TiNb2As (I-4), (100) surface, 10.2 Å film | optB88-vdW (remark: doubtful: it includes the strain energy of another functional's geometry) | surface energy: 2.19 J/m2
YScCu (No. 129), neutral yttrium antisite on the scandium site, periodic cell with 24 atoms | PBEsol | density of states within about 0.4 eV of the Fermi level: 1.105 states/eV per atom
K2MnH6 (No. 225) | r2SCAN | formation energy: -0.22 eV/atom
Ta6Ru5Rh (No. 12) | PBEsol | elastic Debye temperature: 337.2 K
In4Ga2P5As (Pm), neutral In vacancy (site 1 of 4), 24-atom cell | HSE06 (remark: doubtful: the moment doesn't fit the electron count, so bands are partly filled on this k-mesh) | theoretical widest gap near the Fermi level: 0.617 eV | theoretical gap between filled and empty levels: 0.000 eV | net spin moment of the cell: 1.5 μB | largest spin moment on one atom: 0.489 μB
Co3Al4(0001) surface (No. 166), 6.4 Å thick film | LDA (remark: doubtful: it includes the strain energy of another functional's geometry) | surface energy: 2.06 J/m2
MgCd4S5 (I-4m2), (100) surface, 4.1 Å film | r2SCAN | theoretical smallest direct gap: 2.639 eV
Ac2ZnMnO6 (No. 12), neutral interstitial fluorine atom, periodic cell with 30 atoms | r2SCAN | largest shift of a host atom: 0.803 Å
BaRhAl6 (P4/mmm), neutral Ba vacancy, 32-atom cell | r2SCAN | mean outward shift of the defect site's first shell of neighbours: -0.055 Å | largest shift of a host atom: 0.179 Å
SnAl4O7 (No. 31), bismuth substitutional on tin, 1-in-4 replacement | PBE0 | theoretical widest gap near the Fermi level: 2.320 eV | theoretical gap between filled and empty levels: 2.198 eV | net spin moment of the cell: 1 μB
NaBaScSi2O7 (No. 11), neutral oxygen vacancy (site 3 of 5), supercell size: 24 atoms, reference: pure elements | r²SCAN+rVV10 | formation energy: 6.24 eV
NiSbAs (No. 31) | r2SCAN | density of states within about 0.2 eV of the Fermi level: 0.385 states/eV per atom
Mg4ZnGa, (110) film, thickness ~12 Å, Si replacing the outermost Ga atoms | HSE12 | theoretical band gap: 0.00 eV
Ti6Cu4InPb5 (No. 38) | r2SCAN | volume: 18.5 Å³/atom
CrNi5C2N2 (No. 8) | SevenNet-0 (machine-learned potential) (remark: doubtful: it relaxed to a cell whose proportions differ from the given one's by over 8%) | bulk modulus: 166 GPa
VWPd4 (P4/mmm) | HSE06 | theoretical band gap: 0.00 eV
Ta5Ru (P4/mmm), (110) surface, 6.8 Å film | r2SCAN | surface energy: 2.82 J/m2
Nb5Pd2 (I4/mmm), (100) surface, 4.9 Å film | r2SCAN | mean distance to the nearest neighbour: 2.703 Å | distance between the film's outermost nuclei: 3.283 Å | shortest distance between two atoms: 2.653 Å
W2SSe3 (No. 25) | r²SCAN+D3(BJ) | lattice constant a: 3.263 Å | lattice constant b: 12.95 Å | lattice constant c: 5.651 Å
AgZn4 (Immm) | PET-OMat-S (machine-learned potential) | volume: 15.6 Å³/atom
Zr5S2(001) surface (No. 15), 15.9 Å thick film | HSE06 | theoretical band gap: 0.00 eV
Ca4AsP7 (No. 8) | PBEsol | volume: 19.7 Å³/atom
CdSb2 (No. 164) | PET-MAD-S 1.6 (machine-learned potential) | bulk modulus: 42 GPa
SrIrCuZn (No. 160) | optB88-vdW | density of states within about 0.2 eV of the Fermi level: 0.452 states/eV per atom | mean Fermi velocity: 4.761 10⁵ m/s